* hexagonal Ni6P4Sc [P-6m2]: r²SCAN temperature coefficient of resistivity at 300 K 0.38 % per K, specific electrical resistance at 77 K 4.8 μΩ-cm, resistivity of a 8 nm nanowire along the most favorable of the three axes at 300 K 40 μΩ-cm, current-weighted carrier mean free path ℓ (300 K) 5.3 nm, Drude lifetime τD at T = 300 K 13 fs, electronic contribution to the thermal conductivity at 300 K (Wiedemann–Franz law) 21 W m⁻¹ K⁻¹
* tetragonal Ir8Ni [I4/mmm]: r²SCAN temperature coefficient of resistivity at 300 K 0.36 % per K, specific electrical resistance at 77 K 2.3 μΩ-cm, resistivity of a 8 nm nanowire along the most favorable of the three axes at 300 K 21 μΩ-cm, current-weighted carrier mean free path ℓ (300 K) 4.6 nm, Drude lifetime τD at T = 300 K 8.6 fs, electronic contribution to the thermal conductivity at 300 K (Wiedemann–Franz law) 49 W m⁻¹ K⁻¹
* hexagonal InPdY [P-62m]: r²SCAN temperature coefficient of resistivity at 300 K 0.35 % per K, specific electrical resistance at 77 K 10 μΩ-cm, resistivity of a 8 nm nanowire along the most favorable of the three axes at 300 K 35 μΩ-cm, current-weighted carrier mean free path ℓ (300 K) 4.4 nm, Drude lifetime τD at T = 300 K 6.7 fs, electronic contribution to the thermal conductivity at 300 K (Wiedemann–Franz law) 14 W m⁻¹ K⁻¹
* AlN2Ti3 MAX phase: r²SCAN temperature coefficient of resistivity at 300 K 0.47 % per K, specific electrical resistance at 77 K 3.7 μΩ-cm, resistivity of a 8 nm nanowire along the most favorable of the three axes at 300 K 78 μΩ-cm, current-weighted carrier mean free path ℓ (300 K) 3.6 nm, Drude lifetime τD at T = 300 K 10 fs, electronic contribution to the thermal conductivity at 300 K (Wiedemann–Franz law) 11 W m⁻¹ K⁻¹